MoB (space group I41/amd), +1% uniaxial strain along [110] by PBEsol => density of states within about 0.2 eV of the Fermi level 0.338 states/eV per atom, energy relative to the unstrained cell 1.761 meV/atom, uniaxial stress, positive in tension 5.548 GPa
SbTe (space group P6$_{3}$/mmc), started as wurtzite by PBEsol => density of states within about 0.2 eV of the Fermi level 0.722 states/eV per atom, mean Fermi velocity 5.154 10⁵ m/s, energy relative to the P-3m1 structure 332.9 meV/atom
TaNbMo3Mn (space group R3m) by PBE => density of states within about 0.2 eV of the Fermi level 1.092 states/eV per atom, spin polarisation near the Fermi level 23.15 %, largest spin moment on one atom 1.693 μB
NiSBr, ultrathin sheet by LDA => density of states within about 0.2 eV of the Fermi level 0.634 states/eV per atom
Ba$_{2}$BiTaO$_{6}$ (space group P4/mmm), at 2.5 GPa by PBEsol => density of states within about 0.2 eV of the Fermi level 0.102 states/eV per atom
AuGaAl (space group F-43m), +1.5% biaxial strain in the (001) plane by WC => density of states within about 0.2 eV of the Fermi level 0.296 states/eV per atom, mean Fermi velocity 11.15 10⁵ m/s, energy relative to the unstrained cell 2.559 meV/atom, mean in-plane stress, positive in tension 1.403 GPa
TiCr$_{2}$Ge$_{6}$ (space group C222) by WC => density of states within about 0.2 eV of the Fermi level 0.458 states/eV per atom, spin polarisation near the Fermi level -2.86 %, largest spin moment on one atom 0.920 μB
δ′-niobium nitride (space group P6$_{3}$/mmc), started as NiAs type by r²SCAN => density of states within about 0.2 eV of the Fermi level 0.291 states/eV per atom, mean Fermi velocity 4.178 10⁵ m/s
rhodium dioxide (space group Fm-3m) by r²SCAN => density of states within about 0.2 eV of the Fermi level 0.448 states/eV per atom, mean Fermi velocity 4.683 10⁵ m/s
ordered W$_{0.5}$Mo$_{0.5}$ (space group Pmmm), -3% biaxial strain in the (100) plane by PW91 => density of states within about 0.2 eV of the Fermi level 0.572 states/eV per atom
fcc gold by PBEsol+SOC => density of states within about 0.2 eV of the Fermi level 0.298 states/eV per atom, mean Fermi velocity 12.90 10⁵ m/s
Fe5Co2PtNi2 (space group P4mm) by PBEsol => density of states within about 0.2 eV of the Fermi level 0.864 states/eV per atom, spin polarisation near the Fermi level -57.24 %, largest spin moment on one atom 2.736 μB
Pb2NCl (space group R-3m), at 2 GPa by r²SCAN => density of states within about 0.2 eV of the Fermi level 0.095 states/eV per atom
IrCo$_{5}$ (space group Cmmm), -3% uniaxial strain along [100], other dimensions held by PBEsol => density of states within about 0.2 eV of the Fermi level 1.470 states/eV per atom, spin polarisation near the Fermi level -18.45 %, largest spin moment on one atom 1.437 μB, uniaxial stress, positive in tension -10.69 GPa
ordered RuGe$_{0.5}$Si$_{0.5}$ (space group P4/mmm), -1% biaxial strain in the (110) plane by revTPSS => density of states within about 0.2 eV of the Fermi level 0.158 states/eV per atom
La$_{2}$NiScO$_{6}$ (space group P4/mmm) by PBEsol (remark: doubtful) => density of states within about 0.2 eV of the Fermi level 0.085 states/eV per atom, spin polarisation near the Fermi level -0.44 %, largest spin moment on one atom 0.199 μB